La$_5$Sn$_3$Br (space group P6$_3$/mcm); r²SCAN; interband ε$_2$ averaged over 800–2500 nm: 20